the reaction CH3N* → CH3* + N* on Al/Rh-terminated RhAl(110); rev-vdW-DF2 (remark: this method missed its lab check); forward activation barrier from the adsorbed reactant 1.95 eV
V_O-2H complex in a-InGaZnO with In:Ga:Zn = 2:1:1, mean value over the sites; DD-PBE0 + transition-state theory with r2SCAN prefactors (remark: a learned potential made the glass; not checked against measurements); log10 of the lowest-barrier hop rate per second, two H on metals → one H on metal + hydroxyl, charge 0, 100 °C 0.6; log10 of the lowest-barrier hop rate per second, two H on metals → one H on metal + hydroxyl, charge 0, 250 °C 4.1; log10 of the lowest-barrier hop rate per second, two H on metals → one H on metal + hydroxyl, charge 0, 400 °C 6.2
the aqueous cleavage of the Si-O bond of SiH2(OSiH3)-OSiH3 (a cluster model of hydrogen silsesquioxane) by water, 3 further explicit waters, in pure water, associative path; ωB97M-V/C-PCM//B3LYP-D4 (remark: this method missed its lab check); Gibbs free energy of association of the separated reactants into the reactant complex at 25 °C 32.7 kJ/mol; ΔG(INT1, adduct) at 25 °C relative to separated reactants 47.7 kJ/mol; G$_{rel}$ of the 2nd TS (H transfer, 25 °C, reference: reactants at infinite separation) 82.5 kJ/mol; ΔG(IM2) relative to isolated reactants (adduct, T = 25 °C) 83.5 kJ/mol; Gibbs free energy change from the separated reactants to the product complex at 25 °C 33.3 kJ/mol
AlN(10-10), with one NH2 on each top Al and one H on each top N, after replacing 6.5 NH2 per nm² by Cl, 0.93 nm² supercell; r2SCAN+rVV10; average Bader charge, before surface modification, on surface Al atoms that receive 1 added Cl 2.51 e; mean net atomic charge (Bader) after modification, surface Al with 1 added Cl neighbours 2.50 e; avg. Al-N back bond length, surface before modification, intact bonds, surface Al with 1 added Cl 1.898 angstrom; average backbond length to N after the modification for surface Al bound to 1 of the added Cl (intact backbonds only) 1.891 angstrom
Ru at the Σ9 symmetric tilt boundary with GB plane (114) and tilt axis [1$\bar{1}$0] in bcc Mo, solute concentration at the boundary of 1 atom/0.84 nm²; r2SCAN (remark: not checked against measurements); segregation energy to the free surface, referenced to a substitutional solute in bulk Mo, most favourable site on either fracture surface (negative favours segregation) -1.00 eV
amorphous InGaZnO$_{4}$ generated with a cooling rate of 3 K/ps, O atom (bonded to 1 In, 1 Ga and 2 Zn; 3.96 Å from the defect) at interstitial H (charge -1; as H on metal; nearest metals Zn at 1.7 Å, In at 2.0 Å, Ga at 2.4 Å, Zn at 3.0 Å and Ga at 3.1 Å); HSE06 on r2SCAN geometries (remark: such values missed their lab check; a learned potential made the glass; usually not the lowest form at this charge); ¹⁷O quadrupole coupling constant (C_Q) 3.22 MHz
gas-phase reaction SiH3(CH2SiMe3) → SiH2 + SiMe4; transition-state theory on r2SCAN-D4//PBE0-D3(BJ) (remark: not checked against measurements); log10(k∞/s⁻¹) at 200 °C -17.0; log10(k∞/s⁻¹) at 300 °C -11.7; log10(k∞/s⁻¹) at 400 °C -7.9
cubic Ta [Im$\bar{3}$m, cubic], Ti replacing Ta at the peak of the γ-surface path for a 1/2[1$\bar{1}$1] displacement on (110); PBEsol on r2SCAN geometries (remark: not checked against measurements); E$_{seg}$ at the site nearest the fault plane, negative for binding -0.135 eV